orthorhombic Ca2TlCl5 (Cmcm, #63) by r2SCAN+rVV10 => theoretical density 3.36 g/cc, formation energy with respect to competing phases 34 meV atom⁻¹, cohesion energy 4.06 eV/atom
monoclinic Ru32Mg31CaP32 (Cm, #8) by r2SCAN meta-GGA => theoretical density 5.93 g/cc, formation energy with respect to competing phases 12 meV atom⁻¹, cohesion energy 4.50 eV/atom, electronic density of states at the Fermi level N(EF) 0.41 per eV per atom
rhombohedral Cr3Mg2DyS8 (R-3m, #166) by r2SCAN+rVV10 => theoretical density 3.70 g/cc, formation energy with respect to competing phases 59 meV atom⁻¹
double perovskite MgCa2TeO6 by r2SCAN+rVV10 => theoretical density 4.71 g/cc, formation energy with respect to competing phases -33 meV atom⁻¹, cohesion energy 5.20 eV/atom
hexagonal Fe2Y (P63/mmc, #194) by r2SCAN meta-GGA => theoretical density 6.59 g/cc, formation energy with respect to competing phases 63 meV atom⁻¹, cohesion energy 4.44 eV/atom, electronic density of states at the Fermi level N(EF) 0.99 per eV per atom
tetragonal Cd2PrSb (P4/mmm, #123) by r2SCAN+rVV10 => theoretical density 7.90 g/cc, formation energy with respect to competing phases 151 meV atom⁻¹, electronic density of states at the Fermi level N(EF) 0.40 per eV per atom
triclinic W8TiBa7O32 (P1, #1) by B3LYP => theoretical density 6.03 g/cc, formation energy with respect to competing phases 55 meV atom⁻¹
orthorhombic Zn2Sr (Imma, #74) by r2SCAN meta-GGA => theoretical density 5.18 g/cc, formation energy with respect to competing phases -11 meV atom⁻¹, cohesion energy 1.83 eV/atom, electronic density of states at the Fermi level N(EF) 0.52 per eV per atom
orthorhombic AgNd2RbS4 (Cmcm, #63) by r2SCAN+rVV10 => theoretical density 4.85 g/cc, formation energy with respect to competing phases 0 meV atom⁻¹
hexagonal Al3RuZr2 (P63/mmc, #194) by r2SCAN meta-GGA => theoretical density 5.90 g/cc, formation energy with respect to competing phases 3 meV atom⁻¹, cohesion energy 5.43 eV/atom, electronic density of states at the Fermi level N(EF) 0.58 per eV per atom
tetragonal Ni3Fe4 (I4/mmm, #139) by r2SCAN meta-GGA => theoretical density 8.41 g/cc, formation energy with respect to competing phases 11 meV atom⁻¹, cohesion energy 4.74 eV/atom, electronic density of states at the Fermi level N(EF) 0.63 per eV per atom
monoclinic YLi5S4 (P2/m, #10) by r2SCAN meta-GGA => theoretical density 2.40 g/cc, formation energy with respect to competing phases 17 meV atom⁻¹, cohesion energy 4.12 eV/atom